We ran PBE on Ni3Cd3AlAs [Pmm2] (at 7.5 GPa) and found that its mean atomic volume is 15 Å^3/atom.